DFT results

Au2CdZn (P4/mmm), started as Cmmm by SCAN -> density of electronic states g(E) within roughly 0.2 eV on either side of the Fermi level 0.223 states/eV per atom
Sc$_2$Ni$_6$B (No. 225), [110] axis strained uniaxially by +1.6% by HSE06 hybrid DFT -> density of electronic states g(E) within roughly 0.2 eV on either side of the Fermi level 0.484 states/eV per atom, strain energy E$_s$ -2.954 meV per atom, uniaxial stress (tension positive) -1.272 GPa
Sc$_2$ZrPd (No. 123) by N12-SX -> density of electronic states g(E) within roughly 0.2 eV on either side of the Fermi level 0.702 states/eV per atom, average electron speed at the Fermi level 4.015 10⁵ m/s
Mg$_3$Y$_3$AgCuZn (No. 174) by DFT (PBEsol) -> density of electronic states g(E) within roughly 0.2 eV on either side of the Fermi level 0.892 states/eV per atom
Ta$_2$Mn$_2$Cr$_3$Ru (No. 47), keeping the Mn$_2$V$_2$Cr$_3$Ru lattice by DFT-LDA -> density of electronic states g(E) within roughly 0.2 eV on either side of the Fermi level 0.910 states/eV per atom, DOS spin polarization near E$_F$ 28.74 %, highest spin moment of any atom 1.806 μ_B
B2 cobalt monosilicide, [001] axis strained uniaxially by -1.6% by rSCAN (remark: doubtful: the average over energy may be far from the value at the Fermi level itself, and can even change the other way) -> density of electronic states g(E) within roughly 0.2 eV on either side of the Fermi level 0.551 states/eV per atom
LuB2C2 (P4/mbm) by DFT-LDA -> density of electronic states g(E) within roughly 0.2 eV on either side of the Fermi level 0.162 states/eV per atom
Sc$_5$Ag$_4$Al (No. 123) by HSEsol -> density of electronic states g(E) within roughly 0.2 eV on either side of the Fermi level 0.518 states/eV per atom
CoPt$_6$In (No. 123), +1% (001) biaxial strain by optB88-vdW+SOC (remark: not the ground state) -> density of electronic states g(E) within roughly 0.2 eV on either side of the Fermi level 1.093 states/eV per atom, highest spin moment of any atom 1.909 μ_B, largest magnitude of the atomic orbital moment μ$_L$ 0.054 μ_B
MoCo$_3$B$_2$ (No. 191) by PBEsol+SOC -> density of electronic states g(E) within roughly 0.2 eV on either side of the Fermi level 0.789 states/eV per atom
arsenic monosulfide (No. 194), P = 4.5 GPa by TASK -> density of electronic states g(E) within roughly 0.2 eV on either side of the Fermi level 0.393 states/eV per atom
Pt$_5$CuP (No. 123), keeping the Pt$_5$AgP lattice by r2SCAN meta-GGA -> density of electronic states g(E) within roughly 0.2 eV on either side of the Fermi level 0.761 states/eV per atom, arithmetic mean of the Voigt and Reuss shear moduli 56.53 GPa, VRH-averaged elastic modulus E 153.9 GPa, second-order elastic constant C$_{11}$ 251.4 GPa, second-order elastic constant C$_{12}$ 182.1 GPa, second-order elastic constant C$_{13}$ 137.3 GPa
Ta$_3$Os (No. 223), [110] axis strained uniaxially by -0.75% by mBEEF -> density of electronic states g(E) within roughly 0.2 eV on either side of the Fermi level 0.560 states/eV per atom, strain energy E$_s$ 0.796 meV per atom, uniaxial stress (tension positive) -1.994 GPa
AgCu (P4/mmm) by r2SCAN meta-GGA -> density of electronic states g(E) within roughly 0.2 eV on either side of the Fermi level 0.280 states/eV per atom, average electron speed at the Fermi level 10.42 10⁵ m/s
Nb$_2$MoPt (No. 123) by HSE06 hybrid DFT -> density of electronic states g(E) within roughly 0.2 eV on either side of the Fermi level 0.690 states/eV per atom, average electron speed at the Fermi level 4.731 10⁵ m/s
Hf2AlN (R-3m), on the lattice of Hf2GaN by r2SCAN meta-GGA -> density of electronic states g(E) within roughly 0.2 eV on either side of the Fermi level 0.313 states/eV per atom, average electron speed at the Fermi level 5.953 10⁵ m/s